Computed values

Within r2SCAN meta-GGA, Sc2Al2SiO8 [C2/m] (remark: doubtful) is found to have a CBM effective mass of 2.07 mₑ.
SnGeSi4O12 [C2] was studied in WC, where its CBM effective mass equals 0.49 mₑ.
ScInN2 [C2/m] was studied in DFT-LDA, where its CBM effective mass equals 0.43 mₑ.
Within r2SCAN meta-GGA, Ga2Al2SiGeO10 [P1] is found to have a CBM effective mass of 0.40 mₑ.